- epsilon-cobalt (P4132): r²SCAN, with independent particles film k at 193 nm 1.38, index of refraction of the film at 193 nm 1.22